La₂YScO₆ in Pm, neutral missing La atom (site 2 of 2), 30-atom supercell, referenced to the pure elements by LDA (remark: doubtful: it includes the strain energy of another functional's geometry) → E_form 11.3 eV
Ga₃B₅N₄As₄ in Cm, neutral Ga-on-As antisite defect (site 4 of 4), 32-atom supercell, referenced to the pure elements by r2SCAN+rVV10 → E_form -0.2 eV
Ni₃Ge in P6₃/mmc, neutral missing Ni atom, 24-atom supercell, Ni-rich conditions by r2SCAN+rVV10 → E_form 0.9 eV
TaSn₂Pt₂Se₁₀ in P3̄m1, neutral Ta-on-Sn antisite defect, 45-atom supercell, referenced to the pure elements by PET-OMat-S (machine-learned potential) (remark: doubtful: it includes the strain energy of another functional's geometry) → E_form -1.2 eV
Ba₂GeBi₅ in I4mm, neutral Ge-on-Bi antisite defect (5-fold site), 32-atom supercell, referenced to the pure elements by r2SCAN (remark: doubtful: the cells may differ in a second way, such as a distortion that only some of them made, so their differences needn't come from the stated change) → E_form 0.4 eV
La₃GaO in C2/m, neutral missing O atom, 30-atom supercell, referenced to the pure elements by BEEF-vdW (remark: doubtful: it includes the strain energy of another functional's geometry) → E_form 6.0 eV
MoPd4 in R-3m, neutral Pd vacancy (next to 12 Pd), 35-atom cell, Pd-rich by PBEsol → E_form 1.6 eV
Ag₂CuSnSe₄ in I4̄2m, neutral Se-on-Sn antisite defect, 32-atom supercell, referenced to the pure elements by r2SCAN → E_form 2.4 eV
SrBiAsO₅ in P1̄, neutral missing As atom, 32-atom supercell, referenced to the pure elements by LDA (remark: doubtful: it includes the strain energy of another functional's geometry) → E_form 6.8 eV
PtNi₃Si₂ in P4mm, neutral missing Ni atom (13-fold site), 24-atom supercell, referenced to the pure elements by WC (remark: doubtful: it includes the strain energy of another functional's geometry) → E_form 1.2 eV
MgCdZn₂O₄ in I4̄2m, neutral Mg-on-Zn antisite defect, 32-atom supercell, referenced to the pure elements by PBEsol → E_form -2.4 eV
TiPd₅Sb in P4/mmm, neutral missing Pd atom (10-fold site), 28-atom supercell, referenced to the pure elements by PET-OMAD-S (machine-learned potential) → E_form 1.8 eV
GeSiC in Cm, neutral missing Si atom (next to 2 C), 36-atom supercell, referenced to the pure elements by HSE06 (remark: doubtful: it includes the strain energy of another functional's geometry) → E_form 2.9 eV
ScFeSi in P4/nmm, neutral Sc interstitial, 24-atom cell, from the pure elements by AM05 (remark: doubtful: it includes the strain energy of another functional's geometry) → E_form 2.1 eV
nickel diselenide (NiSe₂), neutral Ni-on-Se antisite defect in a sheet, 36-atom supercell, Se-rich conditions by LDA (remark: doubtful: it includes the strain energy of another functional's geometry) → E_form 2.2 eV
InGa5P4As2 in C222, neutral Ga interstitial, 24-atom cell, from the pure elements by r2SCAN+D3(BJ) → E_form 3.9 eV
K₂CaSn₂S₄ in C2/m, neutral Ca self-interstitial, 27-atom supercell, referenced to the pure elements by PBEsol → E_form -1.2 eV
Ta₂Nb in I4/mmm, neutral O at an interstitial site, 27-atom supercell, Nb-rich conditions by PBEsol → E_form -3.8 eV
AgCu₆ in R3̄, neutral Cu-on-Ag antisite defect, 28-atom supercell, Cu-rich conditions by r2SCAN → E_form 0.1 eV
Rb₂AgBr₃Cl in Amm2, neutral missing Ag atom, 28-atom supercell, referenced to the pure elements by PBEsol → E_form 1.7 eV
MgPt6Pd in Fm-3m, neutral Pt vacancy, 32-atom cell, from the pure elements by HSE06 (remark: doubtful: it includes the strain energy of another functional's geometry) → E_form 1.7 eV
Ti₃Mo₃Al₂ in R32, neutral C at an interstitial site, 32-atom supercell, referenced to the pure elements by LDA (remark: doubtful: it includes the strain energy of another functional's geometry) → E_form 0.5 eV
FeCo2 in P4/mmm, neutral Co vacancy (next to 8 Fe), 24-atom cell, Fe-rich by PET-OMat-S (machine-learned potential) → E_form 1.6 eV
LaPbSbO₆ in P312, neutral Cu at an interstitial site, 27-atom supercell, referenced to the pure elements by SevenNet-0 (machine-learned potential) → E_form 1.0 eV